Compound	Symmetry	System	Functional	Remark	Result
the gas-phase ion-pair formation e⁻ + BOF → BO⁺ + F⁻ + e⁻	-	-	B2GP-PLYP-D3(BJ)//ωB97X-D3(BJ)	not checked against measurements	Eth (thermochemical, 0 K) 16.56 eV
VSi2(10-11) surface	P6_222, #180	outer planes as cut: VSi/Si/Si2/Si at depths of 0.0/0.5/1.1/1.7 Å	r2SCAN+rVV10//rev-vdW-DF2	not checked against measurements	surface energy γ (at mid-range chemical potentials) 2.60 J m⁻²
ZnO	-	magnesium interstitial (Mg_i)	HSE06 hybrid DFT	-	nearest-neighbour Mg–O distance, charge state +2 1.93 Å
amorphous indium gallium zinc oxide with an atomic ratio of In:Ga:Zn = 10:1:1	-	O atom (neighbours In at 2.16 Å (which has 5 O), In at 2.18 Å (5 O), In at 2.29 Å (6 O), In at 2.32 Å (7 O)), melt-quench model no. 2, without defects	r2SCAN ΔSCF	not checked against measurements; a learned potential made the glass	ΔEB(O 1s) with respect to the pristine-film O average 0.37 eV
amorphous InGaZnO4 quenched at 270 K/ps	-	In atom (bonded to 5 O; to 6 O without the defect; 2.19 Å from the defect) at an O vacancy (charge +2; the missing O was bonded to 3 In and 1 Ga; nearest metals In at 2.2 Å, In at 2.3 Å, Ga at 2.3 Å, In at 2.7 Å and In at 3.4 Å)	LAK on r2SCAN geometries	such values missed their lab check, which had only other elements; a learned potential made the glass; the structure isn't a minimum in HSE06	¹¹⁵In NMR quadrupolar coupling parameter C_Q -94 MHz
hydroxylated monoclinic ZrO2 (-111) surface with a bridging OH density of 4.5 nm⁻²	-	reaction O-H* + HfCp(OMe)3 → O-Hf(OMe)3* + CpH (HfCp(OMe)3 = (cyclopentadienyl)trimethoxohafnium), cell footprint 1.33 nm²	optB88-vdW//r2SCAN+rVV10	r2SCAN+rVV10 missed its lab check on barriers	transition-state energy referenced to the reactants at infinite separation -2.58 eV
hydrolytic cleavage of the gallium–arsenic bond of the GaAs model compound Ga(OH)2(H2O)-AsH2 by H3O⁺ in aqueous acid	-	hydrolysis in 1 M etchant with 2 extra explicit solvent waters	LC-ωPBE-D3(BJ)/SMD//B3LYP-D4	this method missed its lab check; the metal has fewer neighbors than in many solids, so may react far more easily than its film; the metal may hold too few waters; ωB97M-V's barriers on metals are below measured ones	ΔG‡(25 °C, largest rise from reactants or any earlier minimum) 56.4 kJ/mol; lg(k/s⁻¹) per bond from Eyring theory at 25 °C and c(etchant) = 1 mol/L 2.9
pseudomorphic Fe overlayer on W(110)	-	coverage of 1 monolayer	r2SCAN+rVV10	-	electron work function 4.36 eV; shortest adlayer–W(substrate) interatomic distance, first adlayer 2.53 Å; q_Bader per atom (first layer) -0.03 e; absolute Hirshfeld spin moment per atom of the top layer 2.90 Bohr magnetons; surface-layer d-band centre with respect to the Fermi level -1.17 eV
isolated slab with 6 metal-atom layers built from bulk P42/nmc HfO2 in the (101) orientation	-	indexed on a 3.6 × 3.6 × 5.2 Å cell, 1×2 cell, bare, doped with 2 La for Hf and 1 O vacancy per 89 Å² cell, dopants in the middle layers	PBEsol on r2SCAN+rVV10 geometries	not checked against measurements; the doped film is only metastable	La solution energy with hexagonal La2O3 as reactant and monoclinic HfO2 as product 0.03 eV per La; magnitude of the dopant-induced change in the vacuum potential step across the slab 0.10 eV
bare ruthenium(0001)	-	reaction Ru(C6H6)(chd) → C12H13Ru* + H* (by C-H scission; Ru(C6H6)(chd) = (benzene)(1,3-cyclohexadiene)ruthenium) at a full inhibitor layer of butanethiol (bound by BuSH → C4H9S* + ½ H2; 5.7 per nm²), less one molecule per cell,, supercell area 1.57 nm², p_gas = 10 Pa	transition-state theory on rev-vdW-DF2//r2SCAN+rVV10	not checked against measurements; an unconfirmed saddle; assumes that the H is carried off; with estimated vibrations	log10 of the net turnover frequency in s⁻¹ at 150 °C, neglecting competing reactions -12.9; log10 of the net turnover frequency in s⁻¹ at 250 °C, neglecting competing reactions -10.6; log10 of the net turnover frequency in s⁻¹ at 350 °C, neglecting competing reactions -9.1
a-HfO2 with OH coverage of 6.7 nm⁻²	-	O atom (in C5H9O2; bonded to C, and to Hf of the surface; one of 2 alike) of reacted tBuCOOH (split into C5H9O2 (on Hf) and H (on O)), adsorbate coverage of 0.84 per nm²	PBEsol ΔSCF on r2SCAN+rVV10 geometries	its lab check passed, but had no case like this; one small patch, and a learned potential made the glass; other products may be lower	BE(O 1s) relative to E_vac of the surface prior to adsorption (single-line experimental calibration) 536.25 eV; O 1s core-level shift with respect to the substrate line 1.73 eV
Be-doped rock-salt MgO (1 Be replacing Mg in 16 formula units)	-	pseudomorphic (001) layer on VN, Cm symmetry	DFT (PBEsol)	not checked against measurements	min. optical phonon freq. at Γ (32 atoms/cell, no NAC) 150 cm^-1; highest zone-centre optical phonon frequency in the 32-atom cell without LO-TO splitting 670 cm^-1
amorphous indium gallium zinc oxide with an atomic ratio of In:Ga:Zn = 1:3:6	-	O atom (bonded to 1 In and 2 Ga at 1.83 to 2.13 Å), melt-quench model no. 2, without defects	r2SCAN meta-GGA	such values missed their lab check; a learned potential made the glass	nuclear quadrupole coupling constant C_Q of ¹⁷O 4.58 MHz; quadrupolar asymmetry parameter ηQ 0.78
β-Ga2O3	-	nitrogen-for-oxygen substitution (NO), on O bonded to 3 Ga at 1.91 Å on average, magnetization 0 μB per cell at charge +3 and 1 μB per cell at charge +2, not the lowest-energy form at charge +3	DD-r2SCAN	one charge is never the lowest (negative U); a lower electronic state was found	trap level Et − Ev (3+/2+) 1.17 eV; trap depth Ec − Et (3+/2+) 4.37 eV
the reaction BHOCH(CH2N(CH3)2)(CH3)* → dmap* + BH* on Ni(111)	-	dmap: 1-dimethylamino-2-propoxide	rev-vdW-DF2	not checked against measurements	energy change of the surface reaction, each species adsorbed on its own 0.60 eV
Cu_W defect in a free-standing 2H-WS2 monolayer	-	-	HSE06 hybrid DFT	-	favoured charge state q for EF in the middle of the gap 0.00 e; maximum stable charge state 1 e; minimum stable charge state -1 e
CoAl(001)/KNbO3(001)/CoAl(001) capacitor (P4mm film, Co-terminated electrodes) under short-circuit boundary conditions	-	17 cation planes with NbO2 outermost, CoAl (structure type CsCl) strained to the film's in-plane cell, sharp-interface monodomain model	r2SCAN+rVV10	not checked against measurements	minimum principal strain of the electrode matched to the film (tensile positive) -0.3 %; major principal strain imposed on the electrode to fit the film (positive in tension) -0.3 %
amorphous indium gallium zinc oxide with an atomic ratio of In:Ga:Zn = 1:2:1	-	O atom (bonded to 1 In and 2 Ga; 3.28 Å from the defect) at interstitial H (charge +1; as a hydroxyl; nearest metals Ga at 2.4 Å, Ga at 2.4 Å, Zn at 2.4 Å, Ga at 2.7 Å and Zn at 2.9 Å)	HSE06 on r2SCAN geometries	such values missed their lab check; a learned potential made the glass	nuclear quadrupole coupling constant C_Q of ¹⁷O 5.84 MHz
a-SiO2 with OH coverage of 4.1 nm⁻²	-	Cl atom (in a molecule with no bond to the surface; bonded to Si; accepting 2 H bonds from O) of intact adsorbed SiMe3Cl, adsorbate coverage of 0.69 per nm²	r2SCAN ΔSCF on r2SCAN+rVV10 geometries	not checked against measurements; one small patch, and a learned potential made the glass; the surface is metastable, as it has a lower form	Cl 2p3/2 binding energy shift relative to Cl bonded to Si in gas-phase trimethylchlorosilane 0.12 eV; initial-state part of the Cl 2p3/2 shift (relative to Cl bonded to Si in gaseous SiMe3Cl) 1.05 eV; final-state (screening) part of the Cl 2p3/2 shift (relative to Cl bonded to Si in gaseous SiMe3Cl) -0.93 eV
Hf2Si2O5N2 with an amorphous structure	-	reaction Si-O + H2O → Si-OH + H-O of one molecule with one Si-O bond, local environment of one typical 1.59 Å bond: 4 O around the attacked Si, 1 Si and 1 Hf around the departing O, with a 129° bond angle at the latter	r2SCAN+rVV10	this method missed its lab check on reaction energies; a learned potential made the glass; other bonds change too; the search is unsure in glasses with a metal; the attacked bond doesn't fully break	Gibbs free energy of reaction at 25 °C with each gas at 1 bar 0.70 eV; Gibbs free energy of reaction at 400 °C with each gas at 1 bar 1.37 eV; Gibbs free energy of reaction at 900 °C with each gas at 1 bar 2.24 eV
clean Si(001)-2×1, strained by −1.5% in its plane	-	reaction SiH4(g) → SiH3* + H* (dissociative adsorption) at the two atoms of one dimer (bare Si and bare Si), 2.29 nm² cell	transition-state theory on rev-vdW-DF2//r2SCAN+rVV10	r2SCAN+rVV10 missed its lab check on barriers	log10 of the number of barrier crossings per second per free site from the gas at 1 Torr, 400 °C 2.6; log10 of the number of barrier crossings per second per free site from the gas at 1 Torr, 600 °C 2.7; log10 of the number of barrier crossings per second per free site from the gas at 1 Torr, 800 °C 2.8; log10 of the number of barrier crossings per second per free site from the gas at 1 Torr, 1000 °C 2.9; log₁₀ of the first-order rate constant for reaction from the adsorbed state, in s⁻¹, at 400 °C 9.5; log₁₀ of the first-order rate constant for reaction from the adsorbed state, in s⁻¹, at 600 °C 10.1
first transition state in the aqueous oxidation of the Si-H bond of Si(GeH3)2(OH)-H (a cluster model of SiGe) by peracetic acid	-	3 further explicit waters, etchant at 1 mol/L, multistep oxidation; at this point: Si-O forms and 2 H transfers	ωB97M-V/SMD//B3LYP-D4	-	Si–H(leaving group) Wiberg bond index 0.88; IAO partial charge of the central Si 0.78 e; q_IAO(leaving H) -0.17 e; Si-O WBO (bond being formed) 0.35
CF2 on a-Al2O3 with 7.2 F per nm²	-	molecularly adsorbed at 0.90 per nm²	HSE06-D3//r2SCAN+rVV10	not checked against measurements; one small patch, and a learned potential made the glass; the surface is metastable, as it has a lower form; at best metastable, as a reacted form is lower in r2SCAN+rVV10	adsorption energy (negative if bound) -1.06 eV
gaseous C3H9Cl3N2Si (SMILES CN(C)N(C)[Si](Cl)(Cl)Cl)	-	from the crystal with space group P21/c, 4 formula units per primitive cell	rev-vdW-DF2	-	magnitude of the molecular dipole 3.70 D; lowest harmonic wavenumber 42 cm^-1; ⟨Si–Cl⟩ 2.054 Å; ⟨Si–N⟩ 1.692 Å
gaseous Ga(allyl)Me2	-	name: (allyl)dimethylgallium	binary-encounter-Bethe (BEB) theory on Hartree-Fock orbitals with an ωB97M-V threshold	not checked against measurements	maximum of the total ionization cross section σ_ion(E) for electron collisions 16.4 Å²; energy of the electron-impact ionisation cross-section maximum 74 eV
Si-H oxidation in Si(GeH3)(SiH3)(OH)-H (SiGe model cluster) by CH3COOOH(aq)	-	3 additional explicit water molecules, 1 M etchant, stepwise oxidation, alternative to the lowest pathway found	ωB97M-V/C-PCM//B3LYP-D4	this method missed its lab check	ΔG‡(25 °C, largest rise from reactants or any earlier minimum) 119.4 kJ/mol
gas-phase reaction SeH(tBu) → SeH + tBu	-	-	a collision-limit estimate on CCSD(T)//PBE0-D3(BJ)	not checked against measurements	log10(k∞,max/s⁻¹) at 200 °C -9.9; log10(k∞,max/s⁻¹) at 300 °C -5.0; log10(k∞,max/s⁻¹) at 400 °C -1.6
HfCl4 on the clean bixbyite In2O3(111) surface	-	molecularly adsorbed at 0.56 per nm²	RPA+rSE@PBEsol//r2SCAN+rVV10	not checked against measurements; partly dissociated, with a bond stretched by over 18%; at best metastable, as a reacted form is lower in r2SCAN+rVV10	adsorption energy (negative if bound) -2.67 eV
the hcp Ru(0001) / FeB-type HfSi(010) junction	-	listed from the bottom up, matched at 12:2 surface cells, strained by up to 1.7%, each crystal's close-packed rows turned from the last one's by 1°	r2SCAN + Landauer transport	this method missed its lab check on sharp joins of pure metals; an idealized interface; may not be converged	RA 5.23 fΩ m²; mean electron reflectance for upward incidence from the lower Ru 92.4 %; averaged electron reflection probability from the overlying HfSi side 44.3 %; areal Landauer conductance 0.1307 ×10¹⁵ S/m²
the aqueous half-reaction [WO(OH)2(H2O)3]⁺ + e⁻ ⇌ [W(OH)4(H2O)2]	-	-	PBE0-D3(BJ)/SMD//B3LYP-D4 with no outer waters and a literature proton hydration energy	the same calculation in ωB97M-V/SMD missed its lab check; the method's mean absolute error on like measurements is 0.38 V	standard reduction potential vs. SHE -0.92 V
amorphous In-Ga-Zn oxide (In:Ga:Zn = 4:2:3)	-	O atom (bonded to 4 In; 3.95 Å from the defect) at an O vacancy holding one H (charge +1; as H on metal; the missing O was bonded to 1 In, 1 Ga and 2 Zn; nearest metals Ga at 1.7 Å, Zn at 2.1 Å, In at 2.5 Å, Zn at 2.8 Å and Zn at 3.5 Å)	r2SCAN meta-GGA	such values missed their lab check; a learned potential made the glass	nuclear quadrupole coupling constant C_Q of ¹⁷O 2.28 MHz; quadrupolar asymmetry parameter ηQ 0.31
gas-phase dissociative electron attachment e⁻ + RuCpH(CO) → RuH(CO) + Cp⁻	-	-	r2SCAN-D4//ωB97X-D3(BJ)	not checked against measurements	Eth (thermochemical, 0 K) 1.96 eV